Computed values

SevenNet-0+D3(BJ) (machine-learned potential) predicts that orthorhombic GeZrF₆ in Cmme, orthorhombic has a mean atomic volume of 13.6 Å³ per atom.

r2SCAN+D3(BJ) predicts that orthorhombic pentafluorophenylsilver in Cmcm, orthorhombic has an average electron effective mass of 1.41 mₑ.

r2SCAN predicts that monoclinic Hg₃Pb₂S₂Te₃ in Cm, monoclinic has a mean atomic volume of 33.5 Å³ per atom.

MVS gives trigonal HfVSn₂S₈ in P3m1, trigonal ((0001) in-plane biaxial strain of +0.5%) a near-Fermi-level density of states (DOS, window half-width ≈ 0.4 eV) of 0.245 states/eV per atom, a spin polarization near EF of 85.97 % and a highest spin magnetic moment among all atomic sites of 1.299 μB.

HSE06 gives orthorhombic BaSrRu₂O₆ in Imm2, orthorhombic (uniaxial strain ∥ [001]: +1.5%, transverse dimensions constant) a total magnetic moment per atom of 0.40 μB per atom.

N12 predicts that monoclinic ordered ZrTe₀.₅Se₀.₅ in P2₁/m, monoclinic has a near-Fermi-level density of states (DOS, window half-width ≈ 0.4 eV) of 0.556 states/eV per atom.

HSE06 gives tetragonal ZnMn₄Se₂Te₃ in I-4m2, tetragonal a highest spin magnetic moment among all atomic sites of 4.550 μB.

r2SCAN gives orthorhombic BeCu₂SiSe₄ in Pmm2, orthorhombic a ρ_calc of 5.024 g cm⁻³ and a ⟨dNN⟩ of 2.296 Å.